DFT results

[r2SCAN] MnRu2Sn (Fm-3m, no. 225), (110) surface, film 4.3 angstroms in thickness (remark: not the ground state; doubtful): net magnetic moment = 0.52 μB per atom
[PET-OMat-S (machine-learned potential)] HfZr5In6 (Immm, no. 71), substitutional scandium on the zirconium site (site 3 of 3), 1 of 15 replaced: substitution energy = -0.13 eV
[PET-MAD-S 1.6 (machine-learned potential)] Sr2Ca (I4/mmm, no. 139), (110) surface, film 5.8 angstroms in thickness: surface energy = 0.41 J/m²
[PBEsol] MgLa2ZrO6 (P2_1/c, no. 14), substitutional strontium on the lanthanum site, 1 of 8 replaced: net spin moment of the cell = 0.942 μB, largest spin moment on one atom = 0.053 μB
[PBEsol] SrAuP (I-4m2), (100) surface, 6.4 Å film: work function = 3.46 eV
[vdW-DF2] In7As5Sb2 (Cm, no. 8), neutral fluorine in an interstitial position, 42-atom simulation cell, with respect to the elemental phases (remark: doubtful: it includes the strain energy of another functional's geometry): formation energy = -2.64 eV
[WC] Y8Ag2Ga, (100)-cut slab, approximately 8 Å thick, indexed in the ordered unit cell, with Cd on the outermost Ag sites: density of states within about 0.2 eV of the Fermi level = 1.287 states/eV per atom
[r²SCAN+D3(BJ)] SrBiSe2F (P4/nmm, no. 129), free-standing 2D crystal, 2-layer: hole mass (harmonic mean over directions) = 0.100 m_e